Computed values

When the (11-20) surface of Fe5Co (P-3m1) (ending in Fe5Co over Fe5Co) is calculated with r²SCAN, the outer atoms move out from slab middle (Fe) is 0.00 Å and the outer atoms move out from slab middle (Co) is -0.10 Å.
We ran r²SCAN on the Zr5Si3N(11-22) surface (#193) (top layer Si, then 2 Zr) and found that its outer atoms move out from slab middle (Si) is -0.23 Å.
When the SrZrGe2O7(100) surface (#5) (top layer GeO, then O) is calculated with r²SCAN, the outer atoms move out from slab middle (Ge) is -1.13 Å and the outer atoms move out from slab middle (O) is -0.17 Å.
When the Nb2PdS6(40-1) surface (#12) (top layer S, then S, Nb, S and Pd) is calculated with r2SCAN+rVV10, the outer atoms move out from slab middle (S) is -0.68 Å.
We ran r²SCAN on the MgVN2(110) surface (#13) (top layer N, then Mg) and found that its outer atoms move out from slab middle (N) is -0.09 Å.
We ran r²SCAN on the GdTa3O9(001) surface (#11) (top layer 2 O, then Gd) and found that its outer atoms move out from slab middle (O) is 0.01 Å.
We ran r²SCAN on the (102) surface of MoGe2 (Pnma) (ending in Ge over Ge and Ge) and found that its outer atoms move out from slab middle (Ge) is -0.40 Å.
When the Na2PtSe2(010) surface (#36) (top layer Se, then Na) is calculated with r²SCAN, the outer atoms move out from slab middle (Se) is 0.16 Å.